{"compound": "(101)-oriented α-cristobalite SiO₂ with surface concentrations of 2.4 × 10¹⁴ OSi(CH3)3/cm² and 2.4 × 10¹⁴ OH/cm²", "system": "Cl atom (bonded to Sn; Cl-Sn 2.34 Å) of intact adsorbed SnCl4, surface coverage 0.61 nm⁻²", "method": "PBEsol ΔSCF on r2SCAN+rVV10 geometries", "remark": "not checked against measurements; one of several forms of this termination", "core-level Cl 2p3/2 binding-energy shift (relative to Cl bonded to Sn in gaseous SnCl4) [eV]": -2.23}
{"compound": "fluorinated wurtzite ZnO(10-10), with 11.9 F per nm²", "system": "Cl atom (bonded to 2 Zn of the surface) of reacted AlMe2Cl (split into C2H6Al (on F, O and Zn) and Cl (on Zn)), coverage 0.75 per nm²", "method": "HSE06 ΔSCF on r2SCAN+rVV10 geometries", "remark": "not checked against measurements; the surface is metastable, as it has a lower form; other products may be lower", "core-level Cl 2p3/2 binding-energy shift (relative to Cl bonded to Al in gaseous AlMe2Cl) [eV]": 0.20}
{"compound": "clean TiN(100)", "system": "Cl atom (bonded to In, and to Ti of the surface; one of 3 alike) of intact adsorbed InCl3, surface coverage 0.86 nm⁻²", "method": "PBEsol ΔSCF on r2SCAN+rVV10 geometries", "remark": "not checked against measurements; partly dissociated, with a bond stretched by over 18%", "core-level Cl 2p3/2 binding-energy shift (relative to Cl bonded to In in gaseous InCl3, after adding the adsorbate-free surface's work function) [eV]": -4.62}
{"compound": "(100)-oriented Si₀.₅Ge₀.₅ with a bare surface (tilted dimers, p(2×2) superstructure)", "system": "Cl atom (bonded to Al; one of 2 alike) of intact adsorbed AlCl3, surface coverage 0.82 nm⁻²", "method": "r2SCAN ΔSCF on r2SCAN+rVV10 geometries", "remark": "not checked against measurements; one random arrangement of the alloy", "core-level Cl 2p3/2 binding-energy shift (relative to Cl bonded to Al in gaseous AlCl3) [eV]": -2.52, "initial-state part of the Cl 2p3/2 shift (relative to Cl bonded to Al in gaseous AlCl3) [eV]": -0.91, "final-state (screening) part of the Cl 2p3/2 shift (relative to Cl bonded to Al in gaseous AlCl3) [eV]": -1.61}
{"compound": "(1̄11)-oriented monoclinic ZrO₂ after surface hydroxylation (4.5 × 10¹⁴ OH/cm² in bridging sites)", "system": "Cl atom (in Cl3Ti; bonded to Ti) of the adsorbed product of the step O-H* + TiCl4 → O-TiCl3* + HCl, surface coverage 0.75 nm⁻²", "method": "r2SCAN ΔSCF on r2SCAN+rVV10 geometries", "remark": "not checked against measurements; the product may have lower forms", "core-level Cl 2p3/2 binding-energy shift (relative to Cl bonded to Ti in gaseous TiCl4) [eV]": -3.30, "initial-state part of the Cl 2p3/2 shift (relative to Cl bonded to Ti in gaseous TiCl4) [eV]": -2.24, "final-state (screening) part of the Cl 2p3/2 shift (relative to Cl bonded to Ti in gaseous TiCl4) [eV]": -1.06}
{"compound": "clean m-HfO₂(1̄11)", "system": "Cl atom (in Cl2P; bonded to P, and to Hf of the surface; one of 2 alike) of reacted PCl3 (split into Cl2P (on Hf and O) and Cl (on Hf)), surface coverage 0.76 nm⁻²", "method": "r2SCAN ΔSCF on r2SCAN+rVV10 geometries", "remark": "not checked against measurements; other products may be lower", "core-level Cl 2p3/2 binding-energy shift (relative to Cl bonded to P in gaseous PCl3) [eV]": -1.47, "initial-state part of the Cl 2p3/2 shift (relative to Cl bonded to P in gaseous PCl3) [eV]": -0.02, "final-state (screening) part of the Cl 2p3/2 shift (relative to Cl bonded to P in gaseous PCl3) [eV]": -1.45}
{"compound": "adsorbate-free Ir (111) facet", "system": "Cl atom (bonded to Ge, and to Ir of the surface; one of 3 alike) of intact adsorbed GeCl4, surface coverage 0.98 nm⁻²", "method": "PBEsol ΔSCF on r2SCAN+rVV10 geometries", "remark": "not checked against measurements; partly dissociated, with a bond stretched by over 18%; at best metastable, as a reacted form is lower", "core-level Cl 2p3/2 binding-energy shift (relative to Cl bonded to Ge in gaseous GeCl4, after adding the adsorbate-free surface's work function) [eV]": -2.93}
{"compound": "bare cubic TaN(100), distorted", "system": "Cl atom (bonded to Si, and to Ta of the surface; Cl-Si 2.28 Å, Cl-surface Ta 2.62 Å; one of 2 alike) of intact adsorbed Si2Cl6, coverage 0.65 per nm²", "method": "PBEsol ΔSCF on r2SCAN+rVV10 geometries", "remark": "not checked against measurements; the thin slab distorts; the surface is metastable, as it has a lower form; partly dissociated, with a bond stretched by over 18%; the slab is probably too thin, so it may be 0.4 eV off", "core-level Cl 2p3/2 binding-energy shift (relative to Cl bonded to Si in gaseous Si2Cl6, after adding the adsorbate-free surface's work function) [eV]": -3.08}
{"compound": "gaseous trichloro(methyl)silane (SiMeCl3)", "system": "Cl atom (bonded to Si; one of 3 alike), isolated, in vacuum", "method": "CCSD(T) with a fixed core hole on r2SCAN+rVV10 geometries", "core-level Cl 2p3/2 binding-energy shift (relative to Cl bonded to H in gaseous HCl) [eV]": -1.01}
{"compound": "clean (101)-oriented anatase-type TiO₂ surface", "system": "Cl atom (bonded to Ta; 4.2 Å above the adsorbate-free surface's top heavy atom) of intact adsorbed TaCl5, surface coverage 0.86 nm⁻²", "method": "HSE06 ΔSCF on r2SCAN+rVV10 geometries", "remark": "not checked against measurements", "core-level Cl 2p3/2 binding-energy shift (relative to Cl bonded to Ta in gaseous TaCl5, a mean over 5 such atoms) [eV]": -2.08}
{"compound": "β-Si3N4(0001) with 6.0 NH2 and 6.0 NH per nm²", "system": "Cl atom (in Cl5H5HfN3Si2; bonded to Si; Cl-Si 2.04 Å; one of 4 alike) of the adsorbed product of the step Hf-N-H* + Si2Cl6 → Hf-N-Si(SiCl3)Cl2* + HCl (earlier: HfCl4 binds at N-H and loses Cl as HCl, then NH3 replaces the grafted group's Cl with NH2, releasing HCl (three times); SiCl3 = trichlorosilyl), coverage 0.67 per nm²", "method": "PBEsol ΔSCF on r2SCAN+rVV10 geometries", "remark": "not checked against measurements; the product may have lower forms", "core-level Cl 2p3/2 binding-energy shift (relative to Cl bonded to Si in gaseous Si2Cl6) [eV]": -3.10}
{"compound": "adsorbate-free Rh (111) facet", "system": "Cl atom (bonded to Mo, and to Rh of the surface; one of 2 alike) of intact adsorbed MoCl5, surface coverage 1.01 nm⁻²", "method": "PBEsol ΔSCF on r2SCAN+rVV10 geometries", "remark": "not checked against measurements; includes a rearrangement of the slab", "core-level Cl 2p3/2 binding-energy shift (relative to Cl bonded to H in gaseous HCl, after adding the adsorbate-free surface's work function) [eV]": -3.61}
{"compound": "adsorbate-free Ta (110) facet", "system": "Cl atom (bonded to 3 Ta of the surface) of reacted TaCl5 (split into Cl3Ta (on Ta) and 2 × Cl (on Ta)), surface coverage 0.81 nm⁻²", "method": "r2SCAN ΔSCF on r2SCAN+rVV10 geometries", "remark": "not checked against measurements; other products may be lower", "core-level Cl 2p3/2 binding-energy shift (relative to Cl bonded to Ta in gaseous TaCl5, a mean over 5 such atoms, after adding the adsorbate-free surface's work function) [eV]": -1.40, "initial-state part of the Cl 2p3/2 shift (relative to Cl bonded to Ta in gaseous TaCl5, a mean over 5 such atoms, after adding the adsorbate-free surface's work function) [eV]": 1.05, "final-state (screening) part of the Cl 2p3/2 shift (relative to Cl bonded to Ta in gaseous TaCl5, a mean over 5 such atoms, after adding the adsorbate-free surface's work function) [eV]": -2.45}
{"compound": "non-crystalline Al₂O₃ carrying 7.2 OH per nm² of surface", "system": "Cl atom (bonded to Ta; accepting an H bond from O; one of 4 alike) of intact adsorbed TaCl5, surface coverage 0.90 nm⁻²", "method": "PBEsol ΔSCF on r2SCAN+rVV10 geometries", "remark": "not checked against measurements; one small patch, and a learned potential made the glass; the surface is metastable, as it has a lower form; a bond of the surface opens", "core-level Cl 2p3/2 binding-energy shift (relative to Cl bonded to Ta in gaseous TaCl5, a mean over 5 such atoms) [eV]": -2.70}
{"compound": "Ru(0001) with a quarter monolayer of atomic oxygen adsorbed at hcp hollows in a (2×2) arrangement", "system": "Cl atom (in Cl4W; bonded to W, and to Ru of the surface) of reacted WCl6 (split into Cl4W (on O and Ru) and 2 × Cl (on Ru)), surface coverage 0.99 nm⁻²", "method": "r2SCAN ΔSCF on r2SCAN+rVV10 geometries", "remark": "not checked against measurements; other products may be lower", "core-level Cl 2p3/2 binding-energy shift (relative to Cl bonded to W in gaseous WCl6, after adding the adsorbate-free surface's work function) [eV]": -1.42, "initial-state part of the Cl 2p3/2 shift (relative to Cl bonded to W in gaseous WCl6, after adding the adsorbate-free surface's work function) [eV]": 0.69, "final-state (screening) part of the Cl 2p3/2 shift (relative to Cl bonded to W in gaseous WCl6, after adding the adsorbate-free surface's work function) [eV]": -2.11}
{"compound": "(0001)-oriented AlN with three-quarters of a monolayer of fluorine atoms, referenced to the topmost aluminum layer", "system": "Cl atom (bonded to Si, and to Al of the surface) of intact adsorbed SiMe3Cl, surface coverage 1.00 nm⁻²", "method": "PBEsol ΔSCF on r2SCAN+rVV10 geometries", "remark": "not checked against measurements; the slab has an unscreened polarization field; at best metastable, as a reacted form is lower; a bond of the surface opens", "core-level Cl 2p3/2 binding-energy shift (relative to Cl bonded to Si in gaseous SiMe3Cl) [eV]": 1.27}